Simulation summary

rock-salt SrSe(110) slab (space group No. 225), SrSe-terminated, with SrSe beneath / r2SCAN+rVV10 / ESS − EV (filled surface states): 0.52 eV / half the trace of the surface stress tensor (tensile positive): 0.5 N/m
Mg₂GaPN₄(010) slab (space group No. 31), terminated by 2 Mg, with 2 N beneath / r2SCAN / ESS − EV (filled surface states): 0.20 eV / bulk CBM minus lowest unoccupied surface-state energy: 0.60 eV / half the trace of the surface stress tensor (tensile positive): 0.0 N/m
LaInF6 (space group Fm-3m), (210) surface, ending in F over F and LaInF2 / r2SCAN / ESS − EV (filled surface states): 1.59 eV / bulk CBM minus lowest unoccupied surface-state energy: 0.85 eV / half the trace of the surface stress tensor (tensile positive): 0.4 N/m
Na2TmWO4(PO4) (space group Ibca), (001) surface, ending in 2 O over W / r2SCAN (remark: 4f levels left out) / ESS − EV (filled surface states): 0.14 eV / half the trace of the surface stress tensor (tensile positive): 0.1 N/m
Ba₂LaAlSe₅(100) slab (space group No. 36), Ba₂LaAlSe₅-terminated, with Ba₂LaAlSe₅ beneath / r2SCAN+rVV10 / ESS − EV (filled surface states): 0.29 eV / half the trace of the surface stress tensor (tensile positive): 0.3 N/m
SrPdWO6 (space group P312), (11-22) surface, ending in O over 2 O / r2SCAN / ESS − EV (filled surface states): 0.40 eV / bulk CBM minus lowest unoccupied surface-state energy: 1.27 eV / half the trace of the surface stress tensor (tensile positive): 0.9 N/m
rutile MnF₂(110) slab, F-terminated, with Mn₂F₂ beneath / r2SCAN+U / ESS − EV (filled surface states): 0.92 eV / bulk CBM minus lowest unoccupied surface-state energy: 0.13 eV / half the trace of the surface stress tensor (tensile positive): 0.3 N/m
rock-salt BaSe(110) slab (space group No. 225), terminated by a half-occupied layer of BaSe, with BaSe beneath / r2SCAN+rVV10 / ESS − EV (filled surface states): 0.16 eV / half the trace of the surface stress tensor (tensile positive): 0.3 N/m
HfZrO4 (space group P21), (102) surface, ending in ZrO over HfO / r2SCAN / ESS − EV (filled surface states): 0.48 eV / half the trace of the surface stress tensor (tensile positive): -1.5 N/m
LaBi2O4I (space group P4/mmm), (102) surface, ending in O over O and LaBi2I / r2SCAN / ESS − EV (filled surface states): 0.60 eV / half the trace of the surface stress tensor (tensile positive): 0.6 N/m
Ba₆Te₂Se₃S(100) slab (space group No. 12), Ba₂TeSe-terminated, with Ba₂SeS beneath / r2SCAN+rVV10 / ESS − EV (filled surface states): 0.16 eV / half the trace of the surface stress tensor (tensile positive): 0.5 N/m
SrCu4S3 (space group Cmcm), (010) surface, ending in Sr over 2 S / r2SCAN / ESS − EV (filled surface states): 0.24 eV / half the trace of the surface stress tensor (tensile positive): -0.5 N/m